## (12-32)-oriented Al1 Ru7 Ti6 surface in R-3
r²SCAN results
surface energy γ: 3.07 J/m²

## (10-12)-oriented Na6 S5 Se1 surface in P31m
r²SCAN+rVV10 results
surface energy γ: 0.47 J/m²

## (10-16)-oriented As1 Ba2 Cu1 S3 Sr2 surface in P63/mmc
r²SCAN results
surface energy γ: 0.73 J/m²

## (001)-oriented Ce2 Co3 Fe1 Si4 Y2 surface in Cmm2
r²SCAN results
surface energy γ: 0.62 J/m²

## (100)-oriented Ag1 Br4 Cl2 Cs2 Y1 surface in I4/mmm
r²SCAN+rVV10 results
surface energy γ: 0.30 J/m²

## (011)-oriented Cu4 Ge1 S6 Si1 surface in Pc
r²SCAN results
surface energy γ: 0.49 J/m²

## (011)-oriented Ir2 S4 Zn1 surface in Pnma
r²SCAN results
remark: may be polar
surface energy γ: 0.93 J/m²

## (001)-oriented Ta2 Te2 V1 surface in I4/mmm
r²SCAN+rVV10 results
surface energy γ: 0.25 J/m²

## (100)-oriented Bi12 O28 Re1 Rh1 Ta2 surface in P1
r²SCAN results
remark: may be polar
surface energy γ: 0.65 J/m²

## Li2SrBr4 in Imma, (110) surface
r²SCAN results
surface energy γ: 0.17 J/m²

## (201)-oriented Ge1 Pt1 Y1 surface in Pnma
r²SCAN results
surface energy γ: 1.39 J/m²

## Y2ScPt7P3 in I-4m2, (001) surface
r²SCAN results
surface energy γ: 1.50 J/m²

## PdRuSbTe3 in Pm, (100) surface
r²SCAN+rVV10 results
surface energy γ: 0.73 J/m²

## Ni8Ru in I4/mmm, (301) surface
r²SCAN results
surface energy γ: 2.16 J/m²

## (11-22)-oriented La2 Pb3 Sr3 surface in P63/mcm
r²SCAN results
surface energy γ: 0.64 J/m²

## (111)-oriented Pd2 Y1 Zr1 surface in Amm2
r²SCAN results
surface energy γ: 1.29 J/m²

## YSb3Se6 in P21/m, (10-1) surface
r²SCAN+rVV10 results
surface energy γ: 0.26 J/m²

## LiOH·H2O in Ama2, (110) surface
r²SCAN+rVV10 results
surface energy γ: 0.45 J/m²

## (001)-oriented Hf15 Li32 N31 Sc1 surface in Cm
r²SCAN results
surface energy γ: 0.50 J/m²

## (211)-oriented O4 Pd1 Zn2 surface in P4122
r²SCAN results
remark: may be polar
surface energy γ: 1.58 J/m²

## (010)-oriented In1 P5 Ru1 Si2 surface in P1
r²SCAN results
remark: may be polar
surface energy γ: 1.06 J/m²

## Ti4CoBe3 in R-3m, (11-20) surface
r²SCAN results
surface energy γ: 2.32 J/m²

## (101)-oriented Bi1 Sn2 Sr1 surface in P4/mmm
r²SCAN+rVV10 results
surface energy γ: 0.57 J/m²

## (110)-oriented Ag2 Li1 O4 V1 surface in I-42m
r²SCAN results
surface energy γ: 0.49 J/m²

## (110)-oriented B1 Be2 N4 P1 surface in Pc
r²SCAN results
surface energy γ: 1.65 J/m²

## Ti8P9 in C2/m, (13-3) surface
r²SCAN results
surface energy γ: 1.22 J/m²

## (100)-oriented Pt7 Te1 surface in Fm-3m, another cut
r²SCAN+rVV10 results
surface energy γ: 1.36 J/m²

## BaSnN2 in R-3m, (11-23) surface
r²SCAN results
remark: may be polar
surface energy γ: 0.23 J/m²

## (0001)-oriented In1 La3 N4 Th2 surface in P63/mmc
r²SCAN results
surface energy γ: 0.93 J/m²

## (10-13)-oriented Al1 Ga2 Ni3 surface in P6/mmm, no spin
r²SCAN results
surface energy γ: 1.82 J/m²

## (10-14)-oriented Gd2 O2 Se3 V2 surface in P3m1
r²SCAN results
surface energy γ: 1.00 J/m²

## (310)-oriented Al4 In1 N5 surface in Cmc21
r²SCAN results
surface energy γ: 2.16 J/m²